With CHGNet 0.3.0 (machine-learned potential), we obtain for Mn4Ni5 (#139) ((001) biaxial strain, ε = -3%) (remark: not the ground state) an E_strained − E_unstrained of 8.647 meV atom⁻¹ and an average in-plane normal stress (+ tensile, − compressive) of -4.206 GPa.

With r²SCAN, we obtain for high-temperature La2O6W ((001) biaxial strain, ε = -1.5%) an E_strained − E_unstrained of 4.565 meV atom⁻¹ and an average in-plane normal stress (+ tensile, − compressive) of -3.234 GPa.

Calculations on S3Se3TiZr2 (#146) (+0.5% [11-20] uniaxial strain) with r²SCAN+D3(BJ) yield an E_strained − E_unstrained of 0.191 meV atom⁻¹ and a σ_uniaxial (tensile > 0) of 0.619 GPa.

Calculations on c-S2Ti ((110) biaxial strain, ε = +1%) with PET-OMAD-S+D3(BJ) (machine-learned potential) yield an E_strained − E_unstrained of 1.261 meV atom⁻¹ and an average in-plane normal stress (+ tensile, − compressive) of 1.145 GPa.

Calculations on Au3Co2Ti3 (#189) (shear strain of +1.12% between the [11-20] and [0001] directions) with MACE-MPA-0 (machine-learned potential) yield an E_strained − E_unstrained of 0.288 meV atom⁻¹ and a shear stress of 0.540 GPa.

Calculations on ordered Cd0.875Zn0.125Se0.125Te0.875 (#160) ((0001) biaxial strain, ε = -2%) with MACE-MPA-0 (machine-learned potential) yield an E_strained − E_unstrained of 6.003 meV atom⁻¹ and an average in-plane normal stress (+ tensile, − compressive) of -1.408 GPa.

With PET-MAD-S 1.6 (machine-learned potential), we obtain for O8Ru2TaV (#44) ((010)-plane biaxial strain: +2.4%, cell clamped out of plane) an E_strained − E_unstrained of 21.84 meV atom⁻¹ and an average in-plane normal stress (+ tensile, − compressive) of 12.81 GPa.

Calculations on AlCuTi2 (#11) (+1.2% [100] uniaxial strain) with EAM (force field) (remark: doubtful: it relaxed to a cell whose proportions differ from the given one's by over 8%) yield an E_strained − E_unstrained of 0.211 meV atom⁻¹ and a σ_uniaxial (tensile > 0) of 0.326 GPa.

With r²SCAN+rVV10, we obtain for HfSSe (#186) (+1.5% [1-100] uniaxial strain) an E_strained − E_unstrained of 2.089 meV atom⁻¹ and a σ_uniaxial (tensile > 0) of 1.929 GPa.

With PET-OMat-S (machine-learned potential), we obtain for mawsonite Cu6Fe2S8Sn ((001) biaxial strain, ε = +1.5%) (remark: not the ground state) an E_strained − E_unstrained of 2.297 meV atom⁻¹ and an average in-plane normal stress (+ tensile, − compressive) of 1.315 GPa.

With SevenNet-l3i5+D3(BJ) (machine-learned potential), we obtain for ordered Sr0.5Ca0.5Mg2Al2N4 (#1) ((001) biaxial strain, ε = +2.25%) an E_strained − E_unstrained of 9.021 meV atom⁻¹ and an average in-plane normal stress (+ tensile, − compressive) of 5.174 GPa.

With r²SCAN, we obtain for antiperovskite Ca3SnO (Pm-3m) (+0.75% biaxial strain in the (110) plane) an E_strained − E_unstrained of 0.980 meV atom⁻¹ and an average in-plane normal stress (+ tensile, − compressive) of 1.076 GPa.

With SCAN, we obtain for Mg2O6PbZr (#146) ((0001) biaxial strain, ε = +1%) an E_strained − E_unstrained of 2.209 meV atom⁻¹ and an average in-plane normal stress (+ tensile, − compressive) of 3.203 GPa.

With PET-MAD-S 1.6 (machine-learned potential), we obtain for Bi3S3Sb (#11) ((100) biaxial strain, ε = +1%) an E_strained − E_unstrained of 0.822 meV atom⁻¹ and an average in-plane normal stress (+ tensile, − compressive) of 0.350 GPa.

Calculations on AlMgScTe4 (#82) (+1% [110] uniaxial strain) with GGA-PBEsol yield an E_strained − E_unstrained of 0.317 meV atom⁻¹ and a σ_uniaxial (tensile > 0) of 0.310 GPa.

With PET-OMAD-S+D3(BJ) (machine-learned potential), we obtain for AgAlGeS4 (#82) (-1% [001] uniaxial strain) an E_strained − E_unstrained of 0.176 meV atom⁻¹ and a σ_uniaxial (tensile > 0) of -0.275 GPa.

With GGA-PBEsol, we obtain for InNiY (#189) ((10-10) biaxial strain, ε = +2%) (remark: doubtful) an E_strained − E_unstrained of 5.968 meV atom⁻¹.

Calculations on MoTa7 (#123) ((001) biaxial strain, ε = -1%) with GGA-PBEsol (remark: doubtful) yield an E_strained − E_unstrained of 3.294 meV atom⁻¹.

Calculations on 9R perovskite BaO3Si ((0001)-plane biaxial strain: +1.5%, cell clamped out of plane) with rigid-ion Morse (force field) yield an E_strained − E_unstrained of 5.507 meV atom⁻¹ and an average in-plane normal stress (+ tensile, − compressive) of 4.586 GPa.

With PET-MAD-S 1.6 (machine-learned potential), we obtain for Cu2GeS4Zn (#40) ((001) biaxial strain, ε = -1%) an E_strained − E_unstrained of 1.034 meV atom⁻¹ and an average in-plane normal stress (+ tensile, − compressive) of -0.889 GPa.

Calculations on CeY3Rh4P4 (C2) (+1% biaxial strain in the (001) plane) with r²SCAN yield an E_strained − E_unstrained of 2.360 meV atom⁻¹ and an average in-plane normal stress (+ tensile, − compressive) of 2.066 GPa.

With SevenNet-0 (machine-learned potential), we obtain for InGa4P3Sb2 (Imm2) (+1.6% uniaxial strain along [001]) an E_strained − E_unstrained of 0.981 meV atom⁻¹ and a σ_uniaxial (tensile > 0) of 0.786 GPa.

With PET-OMAD-S (machine-learned potential), we obtain for ordered Ta0.25Nb0.75Ni2 (#156) ((10-10)-plane biaxial strain: +1%, cell clamped out of plane) an E_strained − E_unstrained of 3.534 meV atom⁻¹ and an average in-plane normal stress (+ tensile, − compressive) of 4.422 GPa.

With SevenNet-l3i5 (machine-learned potential), we obtain for hcp Ni (shear strain of +0.75% between the [0001] and [1-100] directions) an E_strained − E_unstrained of 0.127 meV atom⁻¹ and a shear stress of 0.496 GPa.

With r²SCAN, we obtain for RhSn2 (Cmce) (+2% uniaxial strain along [100], other dimensions held) an E_strained − E_unstrained of 4.513 meV atom⁻¹ and a σ_uniaxial (tensile > 0) of 3.526 GPa.

With PET-MAD-S 1.6 (machine-learned potential), we obtain for Ru3Si2Y (#191) ((10-10)-plane biaxial strain: +2%, cell clamped out of plane) an E_strained − E_unstrained of 17.27 meV atom⁻¹ and an average in-plane normal stress (+ tensile, − compressive) of 8.407 GPa.

With r²SCAN, we obtain for AgAsLi2S3Se (#8) ((100) biaxial strain, ε = +1.2%) an E_strained − E_unstrained of 1.294 meV atom⁻¹ and an average in-plane normal stress (+ tensile, − compressive) of 0.791 GPa.

With GFN1-xTB (tight binding), we obtain for willemite-II N4Si3 (#220) ((001) biaxial strain, ε = +1.5%) an E_strained − E_unstrained of 4.364 meV atom⁻¹ and an average in-plane normal stress (+ tensile, − compressive) of 4.455 GPa.

With PET-MAD-S 1.6 (machine-learned potential), we obtain for InTe (#225) (-2% [110] uniaxial strain) an E_strained − E_unstrained of 1.421 meV atom⁻¹ and a σ_uniaxial (tensile > 0) of -0.775 GPa.

With Stillinger-Weber (force field), we obtain for Cd4HgS4Te (Cm) (-0.8% biaxial strain in the (001) plane) an E_strained − E_unstrained of 1.143 meV atom⁻¹ and an average in-plane normal stress (+ tensile, − compressive) of -0.858 GPa.

With CHGNet 0.3.0+D3(BJ) (machine-learned potential), we obtain for In2Ga5PSb6 (R3m) (+1.2% uniaxial strain along [0001]) (remark: doubtful: it relaxed to a cell whose proportions differ from the given one's by over 8%) an E_strained − E_unstrained of 0.481 meV atom⁻¹ and a σ_uniaxial (tensile > 0) of 0.467 GPa.

Calculations on Ga3AlPAs3 (Pmm2) (+1.5% uniaxial strain along [100]) with SCAN yield an E_strained − E_unstrained of 1.853 meV atom⁻¹ and a σ_uniaxial (tensile > 0) of 1.842 GPa.